Formula & Space group & Functional & Remark & Result & lab value \\
\hline
orthorhombic SrCaMgAsSb & Cmc2_1, #36 & PET-OMat-S (machine-learned potential) & - & G_Hill 22.30 GPa; VRH Young's modulus 55.41 GPa; VRH Poisson's ratio 0.242; longitudinal acoustic velocity (polycrystalline average) 4.119 km s⁻¹; aggregate shear-wave velocity V_S 2.401 km s⁻¹; elastic-constant Debye temperature T_D 255.4 K & - \\
rhombohedral ordered Zn0.5Hg0.5SnO3 & R3, #146 & SevenNet-l3i5+D3(BJ) (machine-learned potential) & - & G_Hill 67.88 GPa; VRH Young's modulus 178.7 GPa; elastic constant C11 283.1 GPa; elastic constant C12 137.4 GPa; elastic constant C13 109.0 GPa; elastic constant C33 208.2 GPa & - \\
Ba2RuTlO6 & Fm-3m & PBEsol & not the ground state & G_Hill 59.13 GPa; VRH Young's modulus 154.7 GPa; elastic constant C11 232.4 GPa; elastic constant C12 85.23 GPa; elastic constant C44 51.06 GPa; maximum local spin moment 1.628 μ_B & - \\
orthorhombic Hf2Si3C5 & Imm2, #44 & PET-OMat-S (machine-learned potential) & - & G_Hill 113.2 GPa; VRH Young's modulus 281.9 GPa; VRH Poisson's ratio 0.245; longitudinal acoustic velocity (polycrystalline average) 6.774 km s⁻¹; aggregate shear-wave velocity V_S 3.934 km s⁻¹; elastic-constant Debye temperature T_D 577.8 K & - \\
rhombohedral CsKS & R-3m, #166 & PET-OMAD-S (machine-learned potential) & - & G_Hill 7.33 GPa; VRH Young's modulus 19.25 GPa; elastic constant C11 25.57 GPa; elastic constant C12 12.27 GPa; elastic constant C13 13.45 GPa; elastic constant C33 24.66 GPa & - \\
tetragonal TiPd5P & P4/mmm, #123 & PET-OMat-S (machine-learned potential) & - & G_Hill 58.35 GPa; VRH Young's modulus 156.6 GPa; elastic constant C11 221.8 GPa; elastic constant C12 141.5 GPa; elastic constant C13 130.1 GPa; elastic constant C33 240.6 GPa & - \\
monoclinic MoSi3C4 & Cm, #8 & MACE-MPA-0 (machine-learned potential) & - & G_Hill 93.96 GPa; VRH Young's modulus 239.5 GPa; VRH Poisson's ratio 0.275; longitudinal acoustic velocity (polycrystalline average) 8.447 km s⁻¹; aggregate shear-wave velocity V_S 4.709 km s⁻¹; elastic-constant Debye temperature T_D 698.1 K & - \\
trigonal K2RhO2F & P-3m1, #164 & PBEsol & - & G_Hill 55.30 GPa; VRH Young's modulus 139.1 GPa; elastic constant C11 194.5 GPa; elastic constant C12 52.77 GPa; elastic constant C13 54.94 GPa & - \\
trigonal Cd5MgS4Se2 & P-3m1, #164 & PET-OMAD-S (machine-learned potential) & - & G_Hill 34.95 GPa; VRH Young's modulus 90.51 GPa; elastic constant C11 117.7 GPa; elastic constant C12 48.74 GPa; elastic constant C13 53.26 GPa; elastic constant C33 116.7 GPa & - \\
AlB2-type NbB2 & P6/mmm & PET-OMAD-S (machine-learned potential) & - & G_Hill 184.1 GPa; VRH Young's modulus 444.4 GPa; elastic constant C11 523.2 GPa; elastic constant C12 99.27 GPa; elastic constant C13 175.3 GPa; elastic constant C33 344.6 GPa & Young's modulus = 637 GPa (298 K) \\
monoclinic ZrAu4Ag & C2/m, #12 & PBEsol & - & G_Hill 37.23 GPa; VRH Young's modulus 103.4 GPa; VRH Poisson's ratio 0.388; longitudinal acoustic velocity (polycrystalline average) 3.623 km s⁻¹; aggregate shear-wave velocity V_S 1.548 km s⁻¹; elastic-constant Debye temperature T_D 200.3 K & - \\
Al2B4N3P3 & C222 & PBEsol & - & G_Hill 113.4 GPa; VRH Young's modulus 282.9 GPa; VRH Poisson's ratio 0.247; longitudinal acoustic velocity (polycrystalline average) 10.31 km s⁻¹; aggregate shear-wave velocity V_S 5.980 km s⁻¹ & - \\